Computed values

cubic AlSb (#216), Sb substituting for Al at the Al core of a 30° Shockley partial, Burgers vector 1/6⟨112⟩, line along ⟨110⟩, glide plane (111), core structure: glide set, with its core atoms paired along the line, one defect per 17.5 Å of line by DFT-r2SCAN -> d_NN(Sb) at the dislocation core, q = +1 2.77 angstrom, net atomic charge of Sb at the dislocation core from Löwdin population analysis, charge state +1 0.12 e, local magnetic moment of Sb at the dislocation core, charge state +1 (Hirshfeld partitioning) 0.16 Bohr magnetons, distance r from the core center, most stable site, charge state +1 0.5 angstrom, excess Voronoi cell volume in the defect-free core at its preferred segregation site (charge state +1) -2.9 %
sp²-bonded a-BN with one extra Sb atom, charge -1, mean over cells' lowest sites by DFT-r2SCAN (remark: this method missed its lab check; the glass is a bond-switching model; the guest binds to a flaw of the glass in some cells; an electronic state is unsure) -> minimum interatomic distance to Sb 2.17 angstrom